Simulation summary

* BaAg2SnSe3Te [P1], -3% biaxial strain in the (001) plane: MS-B86bl computed band gap 0.48 eV